Computed values

SevenNet-0 (machine-learned potential) run on Ba2Lu2S5 in Ima2 (remark: without LO-TO splitting) finished: highest optical phonon frequency at Γ = 354 cm^-1
HSE run on Po in P3_221, trigonal (remark: without LO-TO splitting) finished: highest optical phonon frequency at Γ = 106 cm^-1
DFT-LDA run on IrCo6Pt in P-6m2, hexagonal (remark: without LO-TO splitting) finished: highest optical phonon frequency at Γ = 295 cm^-1
GGA-PBEsol run on Ni4SnSb in P4mm, tetragonal (remark: without LO-TO splitting) finished: highest optical phonon frequency at Γ = 248 cm^-1
HSE run on IrRh6Zn in P4/mmm (remark: without LO-TO splitting) finished: highest optical phonon frequency at Γ = 246 cm^-1
GGA-PBEsol run on In6P3AsSb2 in P3m1, trigonal (remark: without LO-TO splitting) finished: highest optical phonon frequency at Γ = 310 cm^-1
MACE-MPA-0 (machine-learned potential) run on Co3Mo3Pt2 in Pmm2, orthorhombic (remark: without LO-TO splitting) finished: highest optical phonon frequency at Γ = 193 cm^-1
MACE-MPA-0 (machine-learned potential) run on Ti9Cd3CN2 in P-3m1, trigonal (remark: without LO-TO splitting) finished: highest optical phonon frequency at Γ = 526 cm^-1
PET-OMat-S (machine-learned potential) run on LaInWO6 in P312, trigonal (remark: without LO-TO splitting) finished: highest optical phonon frequency at Γ = 745 cm^-1
GGA-PBEsol run on Zr2Hf4TaMoGe4 in I4mm, tetragonal (remark: without LO-TO splitting) finished: highest optical phonon frequency at Γ = 264 cm^-1
rVV10 run on C12H14N2O2Se4 in P21/c (remark: without LO-TO splitting) finished: highest optical phonon frequency at Γ = 3031 cm^-1
rVV10 run on C12H8AgN5O3 in C2, monoclinic, under 2 GPa (remark: without LO-TO splitting) finished: highest optical phonon frequency at Γ = 3165 cm^-1